Relaxed structures from a DFT study of these cases:
- dicarbonyl(cyclopentadienyl)cobalt adsorbed on a full inhibitor layer of aniline (bound by aniline → C6H6N* + ½ H2; 2.0 per nm²) on bare Co(0001)
- the reaction CoCp(CO)2 → Co(C5H5)(CO)* + CO* (CoCp(CO)2 = dicarbonyl(cyclopentadienyl)cobalt) at a full inhibitor layer of aniline (bound by aniline → C6H6N* + ½ H2; 2.0 per nm²) on bare Co(0001)
- the reaction [C6H5N]H* + CoCp(CO)2 → [C6H5N]Co(CO)2* + CpH (CoCp(CO)2 = dicarbonyl(cyclopentadienyl)cobalt) at a full inhibitor layer of aniline (bound by aniline → C6H6N* + ½ H2; 2.0 per nm²) on bare Co(0001)
- dicarbonyl(cyclopentadienyl)cobalt adsorbed on a full inhibitor layer of aniline (bound by aniline → C6H6N* + ½ H2; 2.0 per nm²), less one molecule per cell, on bare Co(0001)
- the reaction CoCp(CO)2 → Co(C5H5)(CO)* + CO* (CoCp(CO)2 = dicarbonyl(cyclopentadienyl)cobalt) at a full inhibitor layer of aniline (bound by aniline → C6H6N* + ½ H2; 2.0 per nm²), less one molecule per cell, on bare Co(0001)
- the reaction CoCp(CO)2 → Co(CO)2* + C5H5* (CoCp(CO)2 = dicarbonyl(cyclopentadienyl)cobalt) at a full inhibitor layer of aniline (bound by aniline → C6H6N* + ½ H2; 2.0 per nm²), less one molecule per cell, on bare Co(0001)
- the reaction [C6H5N]H* + CoCp(CO)2 → [C6H5N]Co(CO)2* + CpH (CoCp(CO)2 = dicarbonyl(cyclopentadienyl)cobalt) at a full inhibitor layer of aniline (bound by aniline → C6H6N* + ½ H2; 2.0 per nm²), less one molecule per cell, on bare Co(0001)

They can include metastable forms and reference structures, such as a clean host or a free molecule. Learned potentials proposed many of the starting structures, and made any amorphous part.

A slab (C25Co113H23N3O2, net moment 199.6 μB), relaxed in r2SCAN+rVV10 with the first 56 atoms held:
166
Lattice="13.0347 0 0 -6.5174 11.2884 0 0 0 25" pbc="T T F"
Co 3.724 0.537 6
Co 10.242 0.537 6
Co -0.466 1.344 6
Co 6.052 1.344 6
Co 1.862 2.15 6
Co 8.38 2.15 6
Co 4.19 2.957 6
Co 10.707 2.957 6
Co 0 3.763 6
Co 6.517 3.763 6
Co 2.328 4.569 6
Co 8.845 4.569 6
Co -1.862 5.375 6
Co 4.655 5.375 6
Co 0.465 6.182 6
Co 6.983 6.182 6
Co -3.724 6.988 6
Co 2.793 6.988 6
Co -1.397 7.794 6
Co 5.121 7.794 6
Co 0.931 8.601 6
Co 7.448 8.601 6
Co -3.259 9.407 6
Co 3.259 9.407 6
Co -0.931 10.213 6
Co 5.586 10.213 6
Co -5.121 11.02 6
Co 1.397 11.02 6
Co 5.121 0.269 8.001
Co 11.638 0.269 8.001
Co 0.931 1.075 8.001
Co 7.448 1.075 8.001
Co 3.259 1.881 8.001
Co 9.776 1.881 8.001
Co -0.931 2.688 8.001
Co 5.586 2.688 8.001
Co 1.397 3.494 8.001
Co 7.914 3.494 8.001
Co 3.724 4.3 8.001
Co 10.242 4.3 8.001
Co -0.465 5.107 8.001
Co 6.052 5.107 8.001
Co 1.862 5.913 8.001
Co 8.38 5.913 8.001
Co -2.328 6.719 8.001
Co 4.19 6.719 8.001
Co 0 7.526 8.001
Co 6.517 7.526 8.001
Co -4.19 8.332 8.001
Co 2.328 8.332 8.001
Co -1.862 9.138 8.001
Co 4.655 9.138 8.001
Co 0.466 9.945 8.001
Co 6.983 9.945 8.001
Co -3.724 10.751 8.001
Co 2.793 10.751 8.001
Co 3.73 0.546 10.036
Co 1.851 2.159 10.047
Co 6.516 3.79 10.047
Co 8.857 4.605 10.038
Co 2.794 6.997 9.999
Co -1.366 7.807 10.048
Co 5.133 7.808 10.035
Co 0.921 8.595 10.033
Co -3.265 9.385 10.039
Co -0.934 10.247 10.035
Co -5.136 11.015 10.038
Co 10.245 0.538 10.095
Co -0.48 1.346 10.051
Co 6.075 1.347 10.067
Co 8.389 2.147 10.05
Co 10.706 2.946 10.054
Co 4.19 2.96 10.05
Co -0.002 3.782 10.087
Co 2.34 4.58 10.072
Co -1.835 5.372 10.056
Co 4.68 5.361 10.062
Co 0.442 6.185 10.121
Co 7.006 6.158 10.106
Co -3.731 6.993 10.097
Co 7.476 8.61 10.083
Co 3.259 9.445 10.088
Co 5.612 10.203 10.073
Co 1.433 11.041 10.074
Co 0.895 1.091 11.946
Co 7.972 3.498 11.892
Co 10.268 4.316 11.938
Co 1.903 5.974 11.946
Co -2.274 6.722 11.925
Co 4.178 6.708 11.892
Co 6.533 7.512 11.941
Co 2.287 8.343 11.915
Co -1.831 9.168 11.935
Co -3.726 10.753 11.905
Co 11.624 0.214 12.039
Co 5.138 0.311 12.036
Co 3.28 1.888 11.976
Co -0.948 2.658 11.997
Co 5.625 2.716 11.958
Co 1.432 3.464 12.008
Co 4.638 9.088 12.004
Co 0.451 9.975 11.955
Co 7.453 1.074 12.13
Co 9.796 1.898 12.055
Co 3.719 4.246 12.067
Co 5.99 5.147 12.148
Co 8.429 5.915 12.143
Co 0 7.603 12.137
Co -4.142 8.311 12.116
Co 7 9.95 12.077
Co -0.485 5.081 12.162
Co 2.787 10.798 12.318
C 1.382 10.75 13.496
N 3.896 0.865 13.59
N 6.479 1.938 13.62
C 4.099 10.331 13.588
N 2.521 3.964 13.704
C 1.589 0.003 13.87
C 6.893 3.248 13.862
C 8.292 3.492 13.893
C 1.645 5.037 13.916
C -3.014 9.763 13.881
C -3.511 11.103 13.863
H 1.198 1.02 14.016
C 8.768 4.828 14.05
C 2.178 6.362 13.959
H 8.936 2.655 14.116
C 5.949 4.307 14.129
C 1.283 7.485 14.065
C -3.874 8.651 14.14
O 4.354 9.246 14.142
H -1.937 9.658 14.053
C -5.8 10.197 14.118
Co 10.761 0.794 14.163
C 0.233 4.83 14.162
C 7.846 5.873 14.231
H 3.222 6.495 14.236
C -0.111 7.286 14.219
C 7.75 8.883 14.155
H 2.376 3.179 14.334
C 6.432 5.622 14.258
C -0.626 5.944 14.264
H 4.077 1.497 14.367
H 5.951 1.477 14.351
H 4.936 4.053 14.418
H 9.793 4.976 14.367
H 1.705 8.438 14.363
H -0.095 3.854 14.501
H 7.057 8.127 14.491
H 6.234 10.377 14.455
H 5.774 6.395 14.642
H -3.427 7.768 14.575
H -0.703 8.087 14.643
O 1.03 10.62 14.63
H -1.619 5.806 14.671
H 8.197 6.752 14.727
H 10.706 3.445 15.399
C 10.763 2.393 15.628
H -0.063 2.014 15.663
C 11.964 1.639 15.76
C 9.668 1.532 15.912
H 8.621 1.787 15.906
C 11.599 0.32 16.116
C 10.184 0.251 16.196
H 5.756 10.789 16.304
H 3.084 10.655 16.398

A slab (C25Co113H23N3O2, net moment 199.9 μB), relaxed in r2SCAN+rVV10 with the first 56 atoms held:
166
Lattice="13.0347 0 0 -6.5174 11.2884 0 0 0 25" pbc="T T F"
Co 3.724 0.537 6
Co 10.242 0.537 6
Co -0.466 1.344 6
Co 6.052 1.344 6
Co 1.862 2.15 6
Co 8.38 2.15 6
Co 4.19 2.957 6
Co 10.707 2.957 6
Co 0 3.763 6
Co 6.517 3.763 6
Co 2.328 4.569 6
Co 8.845 4.569 6
Co -1.862 5.375 6
Co 4.655 5.375 6
Co 0.465 6.182 6
Co 6.983 6.182 6
Co -3.724 6.988 6
Co 2.793 6.988 6
Co -1.397 7.794 6
Co 5.121 7.794 6
Co 0.931 8.601 6
Co 7.448 8.601 6
Co -3.259 9.407 6
Co 3.259 9.407 6
Co -0.931 10.213 6
Co 5.586 10.213 6
Co -5.121 11.02 6
Co 1.397 11.02 6
Co 5.121 0.269 8.001
Co 11.638 0.269 8.001
Co 0.931 1.075 8.001
Co 7.448 1.075 8.001
Co 3.259 1.881 8.001
Co 9.776 1.881 8.001
Co -0.931 2.688 8.001
Co 5.586 2.688 8.001
Co 1.397 3.494 8.001
Co 7.914 3.494 8.001
Co 3.724 4.3 8.001
Co 10.242 4.3 8.001
Co -0.465 5.107 8.001
Co 6.052 5.107 8.001
Co 1.862 5.913 8.001
Co 8.38 5.913 8.001
Co -2.328 6.719 8.001
Co 4.19 6.719 8.001
Co 0 7.526 8.001
Co 6.517 7.526 8.001
Co -4.19 8.332 8.001
Co 2.328 8.332 8.001
Co -1.862 9.138 8.001
Co 4.655 9.138 8.001
Co 0.466 9.945 8.001
Co 6.983 9.945 8.001
Co -3.724 10.751 8.001
Co 2.793 10.751 8.001
Co -0.462 1.351 10.048
Co 8.393 2.181 10.04
Co 10.729 2.947 10.033
Co 8.837 4.586 10.049
Co -1.827 5.369 10.049
Co 4.651 5.371 10.021
Co 2.797 7.011 10.011
Co -1.37 7.804 10.047
Co 0.917 8.595 10.041
Co 7.453 8.583 10.046
Co -3.256 9.406 10.039
Co -0.928 10.241 10.037
Co 5.588 10.223 10.037
Co -5.104 11.022 10.031
Co 1.429 11.026 10.05
Co 3.724 0.54 10.102
Co 10.242 0.548 10.092
Co 6.036 1.338 10.067
Co 1.878 2.163 10.056
Co 4.186 2.967 10.102
Co 0.012 3.776 10.096
Co 6.508 3.755 10.071
Co 2.338 4.588 10.091
Co 0.448 6.188 10.114
Co 7.011 6.193 10.106
Co -3.703 6.97 10.057
Co 5.144 7.825 10.061
Co 3.252 9.448 10.089
Co 0.927 1.064 11.927
Co 7.479 1.109 11.934
Co 10.25 4.286 11.906
Co 5.969 5.135 11.94
Co -2.268 6.713 11.933
Co 4.193 6.738 11.893
Co -4.183 8.287 11.947
Co 2.294 8.363 11.928
Co -1.855 9.151 11.93
Co 6.995 9.925 11.905
Co 11.679 0.243 12.018
Co 9.78 1.932 12.022
Co -0.938 2.643 12.028
Co 5.639 2.663 12.04
Co 1.435 3.44 12.025
Co 7.902 3.488 12.017
Co 1.891 5.997 11.958
Co 4.635 9.156 12.006
Co 0.457 10.001 11.981
Co -3.775 10.681 11.996
Co 5.11 0.257 12.07
Co 3.299 1.855 12.076
Co 3.718 4.26 12.124
Co -0.49 5.08 12.122
Co 8.465 5.901 12.121
Co 6.517 7.538 12.093
Co -0.009 7.625 12.129
Co 2.802 10.849 12.311
C 1.34 10.891 13.44
C 4.247 10.537 13.571
N 4.142 1.052 13.694
N 6.692 3.108 13.718
N 2.454 4.042 13.708
C 6.853 4.484 13.916
C 1.548 5.099 13.918
Co 10.72 1.039 14.038
C 5.679 5.294 13.99
C 2.027 6.442 13.989
C 0.139 4.84 14.119
C 8.157 5.104 14.094
C 5.807 6.726 14.076
C 7.078 7.337 14.15
C 1.084 7.534 14.098
H 1.53 0.762 14.175
H 4.889 1.551 14.174
H 7.345 2.528 14.237
C -0.774 5.917 14.188
C 8.261 6.516 14.182
C -0.307 7.281 14.187
O 4.537 9.499 14.182
H 4.762 4.812 14.316
H 3.048 6.605 14.312
H 2.392 3.275 14.373
H -0.143 3.851 14.446
H 8.973 4.475 14.427
H 4.954 7.316 14.387
H 1.459 8.496 14.429
H -1.784 5.737 14.543
H 7.146 8.355 14.505
C 3.546 0.105 14.556
H -3.863 6.963 14.569
H -0.966 8.058 14.557
O 0.994 11.008 14.581
C 2.152 0.011 14.661
H -2.122 3.772 15.026
C 10.83 2.746 15.342
C -2.184 10.522 15.329
H -1.105 10.599 15.259
H -0.067 2.078 15.542
C -4.952 10.332 15.474
H 7.002 10.272 15.515
C 11.913 1.862 15.617
C 9.616 2.056 15.601
H 8.624 2.474 15.559
C 11.352 0.63 16.036
C 9.939 0.746 16.025
C -4.167 9.467 16.219
C -2.778 9.581 16.154
H 5.374 11.025 16.298
H 2.718 11.254 16.258
H -2.152 8.924 16.749
H -4.627 8.719 16.854

A slab (C25Co113H23N3O2, net moment 200.6 μB), relaxed in r2SCAN+rVV10 with the first 56 atoms held:
166
Lattice="13.0347 0 0 -6.5174 11.2884 0 0 0 25" pbc="T T F"
Co 3.724 0.537 6
Co 10.242 0.537 6
Co -0.466 1.344 6
Co 6.052 1.344 6
Co 1.862 2.15 6
Co 8.38 2.15 6
Co 4.19 2.957 6
Co 10.707 2.957 6
Co 0 3.763 6
Co 6.517 3.763 6
Co 2.328 4.569 6
Co 8.845 4.569 6
Co -1.862 5.375 6
Co 4.655 5.375 6
Co 0.465 6.182 6
Co 6.983 6.182 6
Co -3.724 6.988 6
Co 2.793 6.988 6
Co -1.397 7.794 6
Co 5.121 7.794 6
Co 0.931 8.601 6
Co 7.448 8.601 6
Co -3.259 9.407 6
Co 3.259 9.407 6
Co -0.931 10.213 6
Co 5.586 10.213 6
Co -5.121 11.02 6
Co 1.397 11.02 6
Co 5.121 0.269 8.001
Co 11.638 0.269 8.001
Co 0.931 1.075 8.001
Co 7.448 1.075 8.001
Co 3.259 1.881 8.001
Co 9.776 1.881 8.001
Co -0.931 2.688 8.001
Co 5.586 2.688 8.001
Co 1.397 3.494 8.001
Co 7.914 3.494 8.001
Co 3.724 4.3 8.001
Co 10.242 4.3 8.001
Co -0.465 5.107 8.001
Co 6.052 5.107 8.001
Co 1.862 5.913 8.001
Co 8.38 5.913 8.001
Co -2.328 6.719 8.001
Co 4.19 6.719 8.001
Co 0 7.526 8.001
Co 6.517 7.526 8.001
Co -4.19 8.332 8.001
Co 2.328 8.332 8.001
Co -1.862 9.138 8.001
Co 4.655 9.138 8.001
Co 0.466 9.945 8.001
Co 6.983 9.945 8.001
Co -3.724 10.751 8.001
Co 2.793 10.751 8.001
Co 3.735 0.541 10.047
Co 10.239 0.569 10.045
Co -0.467 1.369 10.034
Co 6.501 3.759 10.036
Co -1.866 5.361 10.038
Co 5.142 7.802 10.039
Co 3.25 9.409 10.048
Co 1.383 11.016 10.019
Co 6.04 1.355 10.077
Co 8.403 2.133 10.064
Co 1.862 2.161 10.061
Co 4.198 2.976 10.078
Co 10.699 2.97 10.075
Co 0.032 3.781 10.066
Co 2.348 4.554 10.074
Co 8.873 4.581 10.071
Co 4.645 5.379 10.09
Co 0.47 6.21 10.051
Co 7 6.185 10.065
Co -3.753 7.012 10.066
Co 2.808 7.024 10.053
Co -1.37 7.799 10.053
Co 0.946 8.583 10.098
Co 7.461 8.636 10.112
Co -3.274 9.403 10.07
Co -0.936 10.23 10.068
Co 5.613 10.228 10.053
Co -5.132 11.02 10.073
Co 11.594 0.3 11.937
Co 7.872 3.509 11.896
Co 1.892 5.946 11.912
Co -2.35 6.7 11.899
Co 4.66 9.191 11.922
Co 2.793 10.793 11.92
Co 7.436 1.037 11.992
Co 0.878 1.119 11.977
Co 3.253 1.907 11.951
Co -0.911 2.704 11.95
Co -0.469 5.113 11.956
Co 6.05 5.116 11.968
Co 4.245 6.767 11.984
Co 6.521 7.529 11.979
Co -1.861 9.119 11.954
Co 0.469 9.948 11.959
Co -3.753 10.778 11.977
Co 5.119 0.251 12.067
Co 9.781 1.942 12.14
Co 5.595 2.676 12.076
Co 1.405 3.49 12.109
Co 3.762 4.289 12.139
Co 10.304 4.327 12.103
Co 8.378 5.869 12.08
Co -0.055 7.532 12.129
Co -4.169 8.284 12.128
Co 2.37 8.389 12.119
Co 6.931 9.979 12.159
N 2.35 4.539 13.521
N 3.845 0.522 13.628
N 6.689 1.9 13.599
C 7.749 2.8 13.86
C 7.455 4.199 13.887
C 1.906 5.809 13.866
C 0.483 6.096 13.873
C 2.796 6.967 13.877
C -3.155 9.471 13.908
C -3.609 10.832 13.944
H 3.599 1.436 14.038
C -5.031 11.082 13.997
C 9.106 2.343 14.088
H 6.418 4.474 14.102
C 9.852 4.727 14.135
H -0.168 5.234 14.061
C 8.483 5.182 14.09
H 3.856 6.774 14.068
H -2.086 9.33 14.099
H 1.158 0.815 14.203
C 10.15 3.324 14.151
C -0.015 7.406 14.168
C 2.304 8.281 14.161
C -4.056 8.394 14.158
C 0.893 8.507 14.161
C 7.573 8.658 14.154
C 7.088 10.003 14.212
H 6.383 1.33 14.379
H 9.255 1.369 14.544
H 11.121 3.014 14.523
H -2.437 5.403 14.543
H 6.892 7.861 14.452
H 0.53 9.485 14.469
H 0.378 2.963 14.635
H -3.664 7.479 14.576
H -1.008 7.522 14.586
H 2.969 9.036 14.561
H 6.103 10.201 14.616
H 8.196 6.062 14.654
Co 3.438 3.969 15.202
C 4.636 2.746 15.587
C 0.559 2.919 15.723
C 4.482 5.293 15.699
H -0.067 2.097 16.101
C 2.01 2.684 16.086
O 5.255 6.026 16.149
H 2.375 1.668 16.174
O 5.313 2.017 16.18
H -0.717 4.721 16.32
C 0.237 4.215 16.406
C 2.414 3.714 16.975
C 1.301 4.658 17.1
H 1.345 5.572 17.677
H 3.156 3.603 17.756

A slab (C20Co113H17N3O2, net moment 200.6 μB), relaxed in r2SCAN+rVV10 with the first 56 atoms held:
155
Lattice="13.0347 0 0 -6.5174 11.2884 0 0 0 25" pbc="T T F"
Co 3.724 0.537 6
Co 10.242 0.537 6
Co -0.466 1.344 6
Co 6.052 1.344 6
Co 1.862 2.15 6
Co 8.38 2.15 6
Co 4.19 2.957 6
Co 10.707 2.957 6
Co 0 3.763 6
Co 6.517 3.763 6
Co 2.328 4.569 6
Co 8.845 4.569 6
Co -1.862 5.375 6
Co 4.655 5.375 6
Co 0.465 6.182 6
Co 6.983 6.182 6
Co -3.724 6.988 6
Co 2.793 6.988 6
Co -1.397 7.794 6
Co 5.121 7.794 6
Co 0.931 8.601 6
Co 7.448 8.601 6
Co -3.259 9.407 6
Co 3.259 9.407 6
Co -0.931 10.213 6
Co 5.586 10.213 6
Co -5.121 11.02 6
Co 1.397 11.02 6
Co 5.121 0.269 8.001
Co 11.638 0.269 8.001
Co 0.931 1.075 8.001
Co 7.448 1.075 8.001
Co 3.259 1.881 8.001
Co 9.776 1.881 8.001
Co -0.931 2.688 8.001
Co 5.586 2.688 8.001
Co 1.397 3.494 8.001
Co 7.914 3.494 8.001
Co 3.724 4.3 8.001
Co 10.242 4.3 8.001
Co -0.465 5.107 8.001
Co 6.052 5.107 8.001
Co 1.862 5.913 8.001
Co 8.38 5.913 8.001
Co -2.328 6.719 8.001
Co 4.19 6.719 8.001
Co 0 7.526 8.001
Co 6.517 7.526 8.001
Co -4.19 8.332 8.001
Co 2.328 8.332 8.001
Co -1.862 9.138 8.001
Co 4.655 9.138 8.001
Co 0.466 9.945 8.001
Co 6.983 9.945 8.001
Co -3.724 10.751 8.001
Co 2.793 10.751 8.001
Co 3.706 0.546 10.045
Co 10.242 0.57 10.039
Co -0.456 1.369 10.034
Co -1.869 5.366 10.042
Co 0.468 6.218 10.049
Co 5.141 7.799 10.044
Co -0.921 10.201 10.021
Co 5.611 10.226 10.044
Co 1.38 11.025 10.032
Co 6.063 1.376 10.055
Co 8.407 2.133 10.08
Co 1.877 2.158 10.094
Co 4.189 2.949 10.099
Co 10.698 2.968 10.072
Co 0.026 3.783 10.056
Co 6.493 3.758 10.051
Co 2.344 4.555 10.065
Co 8.871 4.577 10.069
Co 4.648 5.377 10.078
Co 7.001 6.184 10.062
Co -3.748 7.011 10.071
Co 2.81 7.028 10.055
Co -1.367 7.793 10.064
Co 0.954 8.582 10.111
Co 7.46 8.635 10.101
Co -3.273 9.398 10.073
Co 3.249 9.41 10.053
Co -5.119 11.021 10.077
Co 5.15 0.239 11.87
Co 11.579 0.305 11.921
Co -0.919 2.711 11.941
Co 7.874 3.522 11.909
Co 1.886 5.946 11.896
Co -2.347 6.727 11.913
Co 4.658 9.189 11.923
Co 2.785 10.804 11.922
Co 0.864 1.103 11.991
Co 7.423 1.066 12.041
Co -0.463 5.121 11.952
Co 6.054 5.115 11.97
Co 4.252 6.752 11.992
Co 6.531 7.526 11.974
Co -1.858 9.152 11.955
Co 0.48 9.953 11.978
Co -3.704 10.751 11.999
Co 3.273 1.846 12.088
Co 9.775 1.952 12.148
Co 5.588 2.653 12.131
Co 1.381 3.48 12.094
Co 3.773 4.28 12.1
Co 10.312 4.34 12.093
Co 8.392 5.881 12.075
Co -0.05 7.537 12.148
Co -4.182 8.307 12.125
Co 2.387 8.391 12.147
Co 6.924 9.988 12.107
N 2.355 4.587 13.418
N 6.702 1.995 13.692
C 7.788 2.881 13.891
C 7.529 4.293 13.893
C 1.923 5.82 13.864
C 0.504 6.11 13.943
C 2.847 6.935 13.942
C -5.31 11.126 13.925
N 3.369 1.012 13.957
C -3.217 9.829 14.042
C -3.867 11.103 14.005
C 9.136 2.394 14.107
H 6.506 4.595 14.135
C 9.945 4.753 14.128
C 8.59 5.248 14.082
H -0.149 5.255 14.147
H 3.897 6.691 14.145
C 0.971 8.519 14.134
C 7.639 8.665 14.112
C 6.964 9.929 14.133
H 0.726 0.789 14.166
C 10.207 3.344 14.156
C 0.034 7.434 14.193
C 2.38 8.26 14.192
C -3.971 8.611 14.166
H 4.326 0.846 14.255
Co 2.797 2.888 14.286
H -2.154 9.803 14.287
H 7.068 7.787 14.406
H 0.628 9.512 14.419
H 6.528 1.369 14.474
H 11.174 3.015 14.521
H -2.328 5.411 14.534
H 5.96 9.995 14.534
H 9.266 1.416 14.561
H 8.353 6.15 14.635
H -0.953 7.594 14.612
H -3.476 7.743 14.582
H 3.049 9.012 14.589
C 1.362 2.846 15.341
C 4.094 3.447 15.375
O 0.412 2.982 15.98
O 4.894 3.887 16.075

A slab (C19Co113H17N2O2, net moment 199 μB), relaxed in r2SCAN+rVV10 with the first 56 atoms held:
153
Lattice="13.0347 0 0 -6.5174 11.2884 0 0 0 25" pbc="T T F"
Co 3.724 0.537 6
Co 10.242 0.537 6
Co -0.466 1.344 6
Co 6.052 1.344 6
Co 1.862 2.15 6
Co 8.38 2.15 6
Co 4.19 2.957 6
Co 10.707 2.957 6
Co 0 3.763 6
Co 6.517 3.763 6
Co 2.328 4.569 6
Co 8.845 4.569 6
Co -1.862 5.375 6
Co 4.655 5.375 6
Co 0.465 6.182 6
Co 6.983 6.182 6
Co -3.724 6.988 6
Co 2.793 6.988 6
Co -1.397 7.794 6
Co 5.121 7.794 6
Co 0.931 8.601 6
Co 7.448 8.601 6
Co -3.259 9.407 6
Co 3.259 9.407 6
Co -0.931 10.213 6
Co 5.586 10.213 6
Co -5.121 11.02 6
Co 1.397 11.02 6
Co 5.121 0.269 8.001
Co 11.638 0.269 8.001
Co 0.931 1.075 8.001
Co 7.448 1.075 8.001
Co 3.259 1.881 8.001
Co 9.776 1.881 8.001
Co -0.931 2.688 8.001
Co 5.586 2.688 8.001
Co 1.397 3.494 8.001
Co 7.914 3.494 8.001
Co 3.724 4.3 8.001
Co 10.242 4.3 8.001
Co -0.465 5.107 8.001
Co 6.052 5.107 8.001
Co 1.862 5.913 8.001
Co 8.38 5.913 8.001
Co -2.328 6.719 8.001
Co 4.19 6.719 8.001
Co 0 7.526 8.001
Co 6.517 7.526 8.001
Co -4.19 8.332 8.001
Co 2.328 8.332 8.001
Co -1.862 9.138 8.001
Co 4.655 9.138 8.001
Co 0.466 9.945 8.001
Co 6.983 9.945 8.001
Co -3.724 10.751 8.001
Co 2.793 10.751 8.001
Co 10.244 0.571 10.042
Co -0.457 1.358 10.033
Co 0.012 3.785 10.037
Co 6.494 3.761 10.042
Co 2.337 4.591 10.03
Co -1.849 5.37 10.047
Co 3.256 9.416 10.029
Co 1.383 11.024 10.031
Co 3.714 0.544 10.065
Co 6.038 1.358 10.073
Co 1.875 2.144 10.057
Co 8.407 2.146 10.062
Co 4.192 2.947 10.072
Co 10.707 2.967 10.07
Co 8.876 4.581 10.059
Co 4.664 5.399 10.058
Co 0.479 6.206 10.101
Co 7.011 6.187 10.067
Co -3.728 7.003 10.089
Co 2.803 7.008 10.066
Co -1.349 7.791 10.074
Co 5.132 7.8 10.057
Co 0.929 8.603 10.101
Co 7.477 8.629 10.111
Co -3.251 9.383 10.052
Co -0.932 10.23 10.062
Co 5.608 10.216 10.06
Co -5.142 11.012 10.06
Co 11.6 0.281 11.936
Co -0.911 2.681 11.929
Co 1.439 3.487 11.924
Co 7.869 3.543 11.899
Co 3.737 4.297 11.941
Co -2.276 6.71 11.935
Co 4.637 9.163 11.942
Co -3.754 10.723 11.924
Co 2.808 10.797 11.909
Co 5.092 0.283 12.04
Co 0.901 1.097 11.983
Co 7.427 1.113 11.979
Co -0.438 5.072 12.001
Co 6.038 5.127 11.979
Co 1.908 5.909 12.032
Co 4.194 6.741 12.017
Co 6.51 7.53 11.972
Co 2.348 8.374 12.029
Co -1.827 9.105 11.97
Co 0.455 10.014 12
Co 3.262 1.927 12.088
Co 9.775 1.95 12.137
Co 5.591 2.69 12.089
Co 10.287 4.331 12.056
Co 8.394 5.89 12.073
Co -4.152 8.285 12.134
Co 6.929 9.959 12.15
Co 0.048 7.528 12.343
C 0.566 5.978 13.535
C 1.007 8.785 13.547
N 3.878 0.759 13.603
N 6.68 1.992 13.677
C 7.77 2.859 13.883
C 7.499 4.268 13.888
C -3.07 9.636 13.905
C -3.54 10.992 13.889
C -4.966 11.2 13.913
H 1.202 0.938 14.094
C 9.127 2.387 14.092
C 10.186 3.357 14.125
H 6.469 4.554 14.127
C 9.907 4.763 14.102
O -0.067 5.099 14.134
C 8.546 5.235 14.078
H -1.996 9.485 14.083
O 0.694 9.831 14.132
Co 1.811 7.219 14.168
C -3.959 8.541 14.171
C 7.672 8.782 14.199
C 7.163 10.116 14.185
H 6.617 1.219 14.337
H 4.278 1.247 14.401
H 11.168 3.051 14.47
H -2.347 5.423 14.464
H 4.626 6.697 14.478
H 7.007 7.985 14.523
H 9.272 1.413 14.55
H 8.292 6.137 14.622
H -3.541 7.634 14.586
H 6.183 10.325 14.594
C 3.71 6.874 15.028
H 2.853 4.824 15.24
H 3.642 9.1 15.204
C 3.204 8.14 15.433
C 2.785 5.88 15.453
C 1.722 6.532 16.146
C 1.978 7.922 16.132
H 1.335 8.694 16.524
H 0.848 6.047 16.551
